| crystal | space group | method | Fermi-level density of states [per eV per atom] |
|---|---|---|---|
| U2N2S | P-3m1, no. 164 | DFT (r2SCAN) | 0.81 |
| Zr2NbPt | Ama2, no. 40 | DFT (r2SCAN) | 0.74 |
| Hf3C2S | P63/mmc, no. 194 | DFT (r2SCAN) | 0.15 |
| UNiGa | P-62m, no. 189 | DFT (r2SCAN) | 0.51 |
| BaZn2 | Imma, no. 74 | DFT (r2SCAN) | 0.54 |
| LaIr2Ge | I41/amd, no. 141 | DFT (r2SCAN) | 0.30 |
| SrIr3Ge7 | R-3c, no. 167 | DFT (r2SCAN) | 0.29 |
| Zr5Pb3Ge | P63/mcm | DFT (r2SCAN) | 0.56 |
| La3Y2TaN6 | C2/m | DFT (r2SCAN) | 0.23 |
| NdNi2As2 | P4/nmm, no. 129 | DFT (r2SCAN) | 0.34 |
| Ni2CuZn | P4/mmm | DFT (r2SCAN) | 0.59 |
| SrRu2GeN | Cmcm, no. 63 | DFT (r2SCAN) | 0.53 |
| NbNi4Pt | F-43m, no. 216 | DFT (r2SCAN) | 0.51 |
| Sr2Pt3Sn | R-3m | DFT (r2SCAN) | 0.51 |
| Ba8Pt5 | Amm2, no. 38 | DFT (r2SCAN) | 0.45 |
| AgCd2GaO4 | I-42m | DFT (r2SCAN) | 0.011 |
| Hf4O | Fdd2, no. 43 | DFT (r2SCAN) | 0.42 |
| Fe2AsTe3 | Pm, no. 6 | DFT (r2SCAN) | 0.18 |
| MnPd12In3 | P4/mmm, no. 123 | DFT (r2SCAN) | 0.67 |
| Ca2Rh | Fm-3m, no. 225 | DFT (r2SCAN) | 0.85 |
| NiCuGa6 | Cmmm, no. 65 | DFT (r2SCAN) | 0.29 |
| Sc7Au2Te2 | Imm2, no. 44 | DFT (r2SCAN) | 0.79 |
| HfVSe4 | C2/m, no. 12 | r²SCAN+rVV10 | 0.25 |
| Sc3Nb3Ru10B4 | Amm2, no. 38 | DFT (r2SCAN) | 0.61 |